## Ba2OsBiO6 (space group R-3), +1.5% uniaxial strain along [1-100], other dimensions held
HSE06 results
remark: not the ground state
⟨d$_{NN}$⟩: 2.166 Å
minimum first-shell coordination distance d$_{min}$ of Ba: 2.774 Å
distance from barium to the furthest atom in its first coordination sphere: 3.138 Å

## BaSbO$_{3}$ (space group R$\bar{3}$, no. 148), -2.25% biaxial strain in the (11-20) plane, other dimensions held
HSE06 results
⟨d$_{NN}$⟩: 2.151 Å
minimum first-shell coordination distance d$_{min}$ of O: 1.976 Å
distance from oxygen to the furthest atom in its first coordination sphere: 2.221 Å